Calculated properties

- CrLi4S2Br3 [P-3m1]: r²SCAN density 3.52 g/cm³, formation energy ΔE_cp relative to the most competing phases 38 meV per atom, cohesive energy 3.50 eV/atom
- Ga2EuH8 [I4/m]: r²SCAN density 2.82 g/cm³, formation energy ΔE_cp relative to the most competing phases 87 meV per atom, cohesive energy 2.57 eV/atom
- SnO [Cmce]: optB86b-vdW density 6.28 g/cm³, formation energy ΔE_cp relative to the most competing phases 120 meV per atom; vs observed: SnO (cubic or tetragonal): density 6.446 g/cm³
- AgKTe [P6_3/mmc]: r2SCAN+rVV10 density 4.95 g/cm³, cohesive energy 2.94 eV/atom
- Ba2(OH)4·3H2O [Pm]: r2SCAN+rVV10 density 3.52 g/cm³, formation energy ΔE_cp relative to the most competing phases 34 meV per atom, cohesive energy 4.05 eV/atom
- Al3RuGd2 [P6_3/mmc]: GGA-PBE density 7.00 g/cm³, formation energy ΔE_cp relative to the most competing phases -50 meV per atom, cohesive energy 4.67 eV/atom, DOS at the Fermi level 0.54 per eV per atom
- BePt3Zr5 [P6_3/mcm]: r²SCAN density 10.46 g/cm³, formation energy ΔE_cp relative to the most competing phases 108 meV per atom, cohesive energy 6.23 eV/atom, DOS at the Fermi level 0.84 per eV per atom
- Dion–Jacobson Ta2NdRbO7 [P4/mmm]: r²SCAN density 6.99 g/cm³, formation energy ΔE_cp relative to the most competing phases 42 meV per atom
- CoThSi [Cmcm]: GGA-PBE density 9.22 g/cm³, formation energy ΔE_cp relative to the most competing phases 10 meV per atom, cohesive energy 5.98 eV/atom, DOS at the Fermi level 1.14 per eV per atom
- RuCsSe2 [C2/c]: r²SCAN density 5.00 g/cm³, formation energy ΔE_cp relative to the most competing phases 47 meV per atom, cohesive energy 3.74 eV/atom
- MgLi2S2 [P-3m1]: r²SCAN density 2.11 g/cm³, formation energy ΔE_cp relative to the most competing phases 21 meV per atom, cohesive energy 3.71 eV/atom
- Li5GeN3 [Pmmn]: r2SCAN+rVV10 density 3.07 g/cm³, formation energy ΔE_cp relative to the most competing phases 20 meV per atom, cohesive energy 3.58 eV/atom; vs observed: Li5GeN3 (cubic, Ia-3): density 2.98 g/cm³ (X-ray)
- MgCa2Li2O4 [R-3m]: r²SCAN density 3.08 g/cm³, formation energy ΔE_cp relative to the most competing phases 181 meV per atom, cohesive energy 4.84 eV/atom
- BiLi3 [P6/mmm]: r²SCAN density 3.32 g/cm³, formation energy ΔE_cp relative to the most competing phases 130 meV per atom, cohesive energy 2.25 eV/atom; vs observed: BiLi3 (Fm-3m): density 5.03 g/cm³ (X-ray density)
- TaMnB [Cmcm]: r²SCAN density 11.22 g/cm³, formation energy ΔE_cp relative to the most competing phases 90 meV per atom, cohesive energy 6.29 eV/atom, DOS at the Fermi level 0.47 per eV per atom
- Cd2CN2Br2 [C2/m]: r²SCAN density 4.87 g/cm³, formation energy ΔE_cp relative to the most competing phases 52 meV per atom, cohesive energy 3.56 eV/atom